Simulation summary

Task: estimate the r2SCAN result for cubic hafnium(IV) oxide [#225] (remark: doubtful: it includes the strain energy of another functional's geometry).
Answer: energy relative to the P21/c structure 75.20 meV/atom

Q: What does MACE-MPA-0 (machine-learned potential) give for Rb₄Cl₃Br [#47]?
A: The energy of formation is -1.95 eV/atom.